Simulation summary

When a recoiling Si atom in Si2N2O (sinoite structure, axes c < b < a, bonded to 3 N and 1 O, 200-atom cell at 0 K, kicked along [0.4 -1 0.14], 32° from pointing at a bonded neighbour, on a line that passes 0.5 Å from the Si atom 3.0 Å ahead) is calculated with r2SCAN molecular dynamics (remark: this method missed its lab check in oxides), the displacement threshold T_d for residual damage of any type is 53.8 eV and the minimum recoil energy to create a vacancy–interstitial pair of either the recoiling atom or another atom is 59.0 eV.